{"formula": "amorphous HfO2 surface with an F coverage of 6.7 nm⁻²", "case": "ligand transfer F* + AlCl(CH3)2 → Cl* + AlF(CH3)2, which hands Cl to a top Hf atom (originally bonded to 5 F and 1 O), A = 1.19 nm² per surface cell", "xc": "r2SCAN+rVV10", "remark": "one patch of a glass that a learned potential made; the surface is metastable, as it has a lower form", "new Cl–Hf bond length in the product [angstrom]": 2.35}